Computed values

Within PBEsol, rutile-type TiO2 with 1 Al on the Ti sublattice and 1 F on the O sublattice per 8-formula-unit cell (lowest arrangement found, (001) film at -2% biaxial strain, space group Cm, the ideal rutile cell's axes a ≤ b, single domain at 0 K and fixed strain) (remark: the same calculation in r2SCAN+rVV10 missed its lab check; undoped rutile TiO2 comes out much too soft) is found to have a lowest principal static dielectric constant of 71.0, a middle principal value of the diagonalised static permittivity tensor of 98.1 and a static dielectric constant κ along the highest-permittivity principal axis of 136.
Within r2SCAN+rVV10 with PBEsol's Born charges and ε∞, rutile TiO2 with 2 In for Ti and 2 interstitial Li in 8 formula units (lowest arrangement found, stress-free, space group C2, the ideal rutile cell's axes a ≤ b, single domain at 0 K and fixed strain) (remark: this method missed its lab check; the cell is polar, so this may be a frozen ferroelectric's response; undoped rutile TiO2 comes out much too soft) is found to have a lowest principal static dielectric constant of 19.4, a middle principal value of the diagonalised static permittivity tensor of 62.0 and a static dielectric constant κ along the highest-permittivity principal axis of 80.4.
perovskite-type BaSnO3 ((111) film at +2% biaxial strain, space group R-3c, pseudocubic axes a ≤ b ≤ c, single domain at 0 K and fixed strain) was studied in PBEsol (remark: not checked against measurements; functionals give different space groups; the gap is narrow, which makes responses unsure), where its lowest principal static dielectric constant equals 22.1, its middle principal value of the diagonalised static permittivity tensor equals 22.9 and its static dielectric constant κ along the highest-permittivity principal axis equals 23.0.
TiO2 in the anatase structure with Ti-site substitution of 1 Ce per 16 f.u. (stress-free, space group C2, the ideal anatase cell's axes a ≤ b, single domain at 0 K and fixed strain) was studied in PBEsol (remark: the same calculation in r2SCAN+rVV10 missed its lab check; the cell is polar, so this may be a frozen ferroelectric's response), where its lowest principal static dielectric constant equals 32.3, its middle principal value of the diagonalised static permittivity tensor equals 76.9 and its static dielectric constant κ along the highest-permittivity principal axis equals 82.8.